DFT results

## reaction RuCp2* → Ru(Cp)* + (Cp)* on Ru(0001) precovered with 3.8 NH per nm², 1.59 nm² cell
optB88-vdW//rev-vdW-DF2 results
remark: the same calculation in rev-vdW-DF2 missed its lab check on clean surfaces' barriers; the saddle is mainly another motion than the bond's breaking
forward activation barrier from the adsorbed reactant: 1.60 eV
apparent activation energy relative to the gas-phase reactant: 0.72 eV

## InGaZnO$_{4}$ (amorphous, quench rate = 3 K/ps), O atom (bonded to 3 Ga; 3.96 Å from the defect) at interstitial H (charge -1; as a hydroxyl; nearest metals Ga at 2.6 Å, Ga at 2.6 Å, Zn at 3.1 Å, Zn at 3.1 Å and Zn at 3.2 Å)
DFT-r2SCAN results
remark: such values missed their lab check; a learned potential made the glass; metals trap two of the electrons, and in HSE06 such forms are almost never as stable as charge +1; includes a lasting rearrangement of the glass
electric quadrupole coupling constant C_Q of the O-17 nucleus: 6.25 MHz
asymmetry parameter η of the electric field gradient tensor: 0.12

## gas-phase ion-pair dissociation e⁻ + TaCl$_{2}$(NH$_{2}$) → TaCl(NH$_{2}$)⁺ + Cl⁻ + e⁻
ωB97M-V//ωB97X-D3(BJ) results
remark: not checked against measurements; a ground state's spin is unsure; spin-contaminated
thermodynamic threshold (T = 0 K): 8.54 eV

## a free-standing (001) film of 8 cation layers cut from tetragonal (P42/nmc) ZrO2, indexed on a 3.6 × 3.6 × 5.2 Å cell, with 2 H2O taken up on each face per 26 Å² cell
LDA on r²SCAN+rVV10 geometries results
remark: not checked against measurements; it may have no barrier to the lower form; only metastable
excess energy over the bulk monoclinic (P21/c) polymorph and free H$_{2}$O molecules at 0 K: -0.2 meV per cation

## monoclinic HfO$_2$, Tc atom occupying a Hf lattice site, total spin moment of 1 μB in the +2 charge state and 2 μB in the +1 charge state
HISS results
remark: such values missed their lab check
spectral width of the emission at T = 0 K (e⁻ capture, initial q = +2): 0.55 eV

## CH$_{2}$N(C)CH$_{2}$(ads) → CH$_{2}$NC(ads) + CH$_{2}$(ads) on δ-Ni$_{2}$Si(100) with Ni termination, axes b < a < c
r²SCAN+rVV10//rev-vdW-DF2 results
remark: not checked against measurements
energy change of the surface reaction, each species adsorbed on its own: -0.29 eV

## amorphous Ta$_{2}$O$_{5}$ surface with an OH density of 4.7 nm⁻², reaction MoCl5 → MoCl4* + Cl* at a full inhibitor layer of aniline (bound by aniline + OH* → C6H6N* + H2O; 3.9 per nm²), 1.27 nm² cell
r²SCAN+rVV10 results
remark: not checked against measurements; from a constrained structure, not a true saddle; one patch of a glass that a learned potential made; the constraint may raise the top; the slab has a lower form
energy of the transition state with respect to the separated reactants: 1.18 eV

## bare Mo(110), reaction Hf(NMe2)4 → C8H23HfN4* + H* (by C-H scission; Hf(NMe2)4 = tetrakis(dimethylamido)hafnium) at a full inhibitor layer of pyridine (bound by pyridine → C5H4N* + ½ H2; 4.6 per nm²), less one molecule per cell,, 1.54 nm² cell
rev-vdW-DF2//r²SCAN+rVV10 results
remark: not checked against measurements
energy of the transition state with respect to the separated reactants: 0.42 eV
reaction barrier from the adsorbed state: 0.96 eV
inhibitor-induced shift in transition-state energy (inhibited minus uninhibited surface, each at its best site): 3.24 eV
reaction energy with the products still adsorbed, referenced to the separated reactants: -0.16 eV

## trimethylsilylated α-cristobalite SiO$_{2}$(101) (2.4 OSiMe3/nm², 2.4 OH/nm²), band of the rock of CH3 bonded to Si (mixed with the antisymmetric Si-C stretch of CH3 bonded to Si; motion of the slab's own bonds; the 3rd highest in wavenumber of 3 such; 12 modes per cell), 1.6 nm² cell
rev-vdW-DF2 results
remark: not checked against measurements; one of several forms of this termination; less sure, as it couples to atoms that were held
IR intensity per cell from the dynamic dipole normal to the surface: 2.8 km/mol

## adsorbate-free Si(001)-(2×1), reaction AsH3(g) → AsH2* + H* (dissociative adsorption) at facing atoms of two dimer rows (bare Si and bare Si), 2.36 nm² cell
r²SCAN+rVV10 results
ZPE contribution to the surface reaction barrier E$_{a}$, referenced to the adsorbed reactant: -0.10 eV
ZPE contribution to the saddle-point energy relative to the separated reactants: -0.03 eV
zero-point correction to E$_{ads}$ before reaction: 0.07 eV

## CH$_{2}$CHCH$_{2}$* dissociation to CH$_{2}$CCH$_{2}$* + H* at the (111) surface of copper
RPBE//rev-vdW-DF2 results
forward activation barrier from the adsorbed reactant: 1.72 eV

## AlN (P63mc), Ga on Al's site at the threading edge (a-type) dislocation, Burgers vector 1/3⟨11-20⟩, line along [0001], glide plane (1-100), core structure: 4 ring, one defect per 10.0 Å of line
dielectric-dependent r²SCAN hybrid on r²SCAN geometries results
remark: the same calculation in r2SCAN missed its lab check in Si; the clean core has a lower form, which was corrected for; the core shifts or is rebuilt, so it depends on the defects' spacing
E$_{b}$ to the dislocation (q = 0, E$_{b}$ > 0 attractive): 0.38 eV

## rhodium silicide RhSi (#62), Rh vacancy ($\mathrm{V_{Rh}}$)
DFT-r2SCAN results
remark: this method missed its lab check on diffusion in compounds
effective energy of formation of the defect at 300 °C, stoichiometric crystal: 2.16 eV

## tetragonal (P42/nmc) HfO2 with Zr on 25% of the cation sites, stress-free, one quasi-random Hf24Zr8O64 cell
r²SCAN+rVV10 results
remark: this method missed its lab check
relative energy with respect to the ferroelectric Pca2_1 phase: 67.5 meV per formula unit

## β-Si$_{3}$N$_{4}$ (#176), substitutional Ta on the Si site ($\mathrm{Ta_{Si}}$), in its lowest form at each charge
DD-r²SCAN results
remark: not checked against measurements
P$_{min}$ (q = +1, E$_{F}$ at VBM), lowest principal value of the elastic dipole tensor P$_{ij}$ (P > 0 for expansion): 10.9 eV
second-largest principal value of the elastic dipole tensor P$_{ij}$ at q = +1 with the Fermi level at the valence band edge (positive sign for expansion): 16.7 eV
largest principal value of the elastic dipole tensor in charge state +1 with the Fermi level at the VBM (positive for lattice expansion): 19.0 eV

## clean α-Al$_{2}$O$_{3}$(0001) surface, C atom (in C6H18N3Zr; bonded to 3 H and N; C-N 1.47 Å; one of 5 alike) of reacted ZrCp(NMe2)3 (split into C6H18N3Zr (on Al and O) and C5H5 (on Al)), coverage 0.73 per nm²
PBEsol ΔSCF on r²SCAN+rVV10 geometries results
remark: not checked against measurements; other products may be lower
C 1s BE shift vs. C bonded to 3 H and N in ZrCp(NMe2)3(g): 0.07 eV

## otherwise H-passivated 4H-SiC(000$\bar{1}$), reaction SiH2(g) → SiH2* (addition to dangling bonds; one Si atom bonds to the bare site) at a bare C atom, a neighbouring C bears H, 0.98 nm² cell
HSE06-D3(BJ)//r²SCAN+rVV10 results
remark: not checked against measurements; a structure isn't fully relaxed
ΔE$_{rxn}$ from the separated reactants to the product: -3.61 eV

## Ir (#225), substrate-free layer, 1.36 nm thick, parallel to the (110) plane, 10 atomic layers, 300 K, current along [1-10], by projection on atomic spheres
DFT-r2SCAN results
fraction of the ballistic conductance carried by layer 1 from the top: 13.8 %
fraction of the ballistic conductance carried by layer 2 from the top: 11.0 %
fraction of the ballistic conductance carried by layer 3 from the top: 7.6 %
fraction of the ballistic conductance carried by layer 4 from the top: 9.4 %
fraction of the ballistic conductance carried by layer 5 from the top: 8.2 %

## the gas-phase ion-pair formation e⁻ + WO2F2 → WOF2⁺ + O⁻ + e⁻
B2GP-PLYP-D3(BJ)//ωB97X-D3(BJ) results
remark: not checked against measurements
thermodynamic threshold (T = 0 K): 15.03 eV

## Re (#194), migration of the Re vacancy, self-diffusion
RPBE on r²SCAN geometries results
Q with thermal equilibrium vacancies: 4.74 eV

## gas-phase electron-impact dissociative ionization W(NH$_{3}$) + e⁻ → NH$_{3}$⁺ + W + 2e⁻
B2GP-PLYP-D3(BJ)//ωB97X-D3(BJ) results
remark: not checked against measurements; a ground state's spin is unsure
thermodynamic threshold (T = 0 K): 11.25 eV

## wurtzite ZnO with Mg on 50% of the cation sites, (0001) film at -1% biaxial strain, one quasi-random Zn24Mg24O48 cell
r²SCAN+rVV10 results
remark: this method missed its lab check
ion-clamped dielectric constant perpendicular to c: 3.39
high-frequency relative permittivity ε$_{∞}$ along c: 3.48

## amorphous phase of In-Ga-Zn-O with 4:1:1 cation stoichiometry, In atom (bonded to 4 O at 2.05 to 2.10 Å), defect-free, quenched sample 3
LAK on r²SCAN geometries results
remark: such values missed their lab check, which had only other elements; a learned potential made the glass
¹¹⁵In quadrupolar coupling constant C_Q: 63 MHz

## La-doped wurtzite Al$_{0.67}$Sc$_{0.33}$N with La on 12.5% of cation sites, stress-free, one quasi-random Al26Sc16La6N48 cell
r²SCAN+rVV10 results
mean in-plane Born effective charge of Al (plane normal to c): 2.68 e
average cc component of the Born effective charge tensor of Al: 2.72 e
mean in-plane Born effective charge of Sc (plane normal to c): 3.08 e
average cc component of the Born effective charge tensor of Sc: 3.37 e
mean in-plane Born effective charge of La (plane normal to c): 3.79 e
average cc component of the Born effective charge tensor of La: 3.88 e

## the gas-phase reaction SiCl2(CH3)2 → SiCl(CH2)(CH3) + HCl
rev-vdW-DF2//PBE0-D3(BJ) results
remark: the same calculation in ωB97M-V missed its lab check on main-group barriers; the saddle lies below the separated products
ΔH‡ at 298 K for one step: 288.0 kJ/mol

## amorphous TiO$_{2}$ surface with an OH density of 4.1 nm⁻², reaction O-H* + MoCl5 → O-MoCl4* + HCl at a full inhibitor layer of 3-hexyne (bound by hexyne + H* → C6H11*; 2.7 per nm²), less one molecule per cell,, 1.46 nm² cell
optB88-vdW//r²SCAN+rVV10 results
remark: not checked against measurements; one patch of a glass that a learned potential made; the separated products may be too high
ΔE$_{r}$ for non-interacting reactants going to non-interacting products: -0.57 eV

## the aqueous cleavage of the Ga-O bond of Ga(OH)2(H2O)-OSn(OH)3 (a cluster model of an oxide of In, Ga, Zn or Sn, such as IGZO or ITO) by OH⁻, 3 further explicit waters, etchant at 1 mol/L, hydrolysis
r²SCAN-D4/SMD//B3LYP-D4 results
remark: this method missed its lab check; the metal has fewer neighbors than in many solids, so may react far more easily than its film; the metal may hold too few waters; ωB97M-V's barriers on metals are below measured ones; forms with a further bridge, which can be much lower, were left out
activation free energy at 25 °C (largest rise from the reactants or any earlier minimum): 19.9 kJ/mol
log10 of the Eyring rate constant per bond (s⁻¹) at 25 °C and 1 M etchant: 9.3

## reaction C2H2* → 2 CH* on Si-terminated C54-TiSi2(111)
rev-vdW-DF2 results
d(C–C) at the saddle point for the bond being cleaved: 2.08 angstrom
imaginary frequency of the transition state (magnitude, rigid slab): 325 cm^-1
Bader charge on the adsorbate in the transition state (net): -2.72 e
zero-point energy correction to the forward activation energy: -0.10 eV

## gas-phase formation of NbCl$_{4}$I and HCl from NbCl$_{5}$ and HI by protonolysis
transition-state theory with Eckart tunneling on CCSD(T)//ωB97X-D3(BJ) results
remark: the same calculation in ωB97M-V missed its lab check on rates; its basis overbinds saddles with such heavy atoms, so the barrier is probably too low
log10 k at 100 °C (high-pressure limit, k in cm³ molecule⁻¹ s⁻¹): -16.8
log10 k at 200 °C (high-pressure limit, k in cm³ molecule⁻¹ s⁻¹): -16.0
log10 k at 300 °C (high-pressure limit, k in cm³ molecule⁻¹ s⁻¹): -15.5
log10 k at 400 °C (high-pressure limit, k in cm³ molecule⁻¹ s⁻¹): -15.0

## Y$_{5}$Si$_{3}$C (#193), r2SCAN structure
HSE06 + Boltzmann transport with a constant mean free path results
remark: not checked against measurements
orbital MR (B ⊥ I, Bλ = 100 T nm, three-axis average): 2.8 %
orbital MR (B ⊥ I, Bλ = 1000 T nm, three-axis average): 72 %
longitudinal orbital MR (three-axis average, field × mean free path = 100 T nm): 1.5 %
longitudinal orbital MR (three-axis average, field × mean free path = 1000 T nm): 26 %

## isolated neutral Ni–Y atom pair, lowest electronic state found, classical scattering by the repulsive part of the potential, by centre-of-mass energy
scalar-relativistic MP2 results
remark: not checked against measurements; less sure, as one determinant describes the pair poorly; far from CCSD(T), as second order isn't enough
momentum-transport cross section for collisions at 100 eV: 3.64 Å²
momentum-transport cross section for collisions at 300 eV: 2.36 Å²
momentum-transport cross section for collisions at 1000 eV: 1.36 Å²
momentum-transport cross section for collisions at 3000 eV: 0.714 Å²

## bare TiN(100), reaction MoO2Cl2 → MoO2Cl* + Cl*, 1.16 nm² cell, gas at 10 Pa
transition-state theory on optB88-vdW//r²SCAN+rVV10 results
remark: r2SCAN+rVV10 missed its lab check on sticking probabilities; the product can fall back, so it assumes a further step that takes 1 s
log10(r$_{net}$ / s⁻¹) per site at 150 °C, competing reactions neglected: -6.5
log10(r$_{net}$ / s⁻¹) per site at 250 °C, competing reactions neglected: -5.2
log10(r$_{net}$ / s⁻¹) per site at 350 °C, competing reactions neglected: -4.3
log10(r$_{net}$ / s⁻¹) per site at 450 °C, competing reactions neglected: -3.6